Simulation summary

At the DFT-LDA level, a sheet of HfSn2Te3Se3 (remark: doubtful: it includes the strain energy of another functional's geometry) shows an E_form of -0.4 eV atom⁻¹.
According to PET-OMat-S (machine-learned potential), Mg6SiSn2 in Immm has an E_form of -0.2 eV atom⁻¹.
According to r2SCAN meta-GGA, Nb3W3C5 in Cm (remark: doubtful: it includes the strain energy of another functional's geometry) has an E_form of -0.3 eV atom⁻¹.
At the DFT (PBEsol) level, a sheet of alpha-SnO in P4/nmm (1 layer) (remark: doubtful: it includes the strain energy of another functional's geometry) shows an E_form of -1.3 eV atom⁻¹.
At the PET-OMat-S (machine-learned potential) level, Al2AsI in Cm (remark: doubtful: it includes the strain energy of another functional's geometry) shows an E_form of -0.2 eV atom⁻¹.
According to DFT (PBE), Fe2Co in Fmmm has an E_form of 0.0 eV atom⁻¹.
According to r2SCAN meta-GGA, Ga2AlSb3 in Imm2 has an E_form of -0.2 eV atom⁻¹.
At the DFT (PBE) level, Sr2HfTiO6 in I4/m shows an E_form of -3.3 eV atom⁻¹.
According to DFT (PBEsol), CaCu5-type GdCo5 (remark: not the ground state) has an E_form of -0.1 eV atom⁻¹.
According to DFT (PBEsol), CdZnGeO4 in Pmc2_1 has an E_form of -1.5 eV atom⁻¹.
At the r2SCAN meta-GGA level, Ge3SSeTe in Cm (remark: doubtful: it includes the strain energy of another functional's geometry) shows an E_form of -0.1 eV atom⁻¹.
At the DFT (PBE) level, CdSnSb2 in R3m shows an E_form of 0.0 eV atom⁻¹.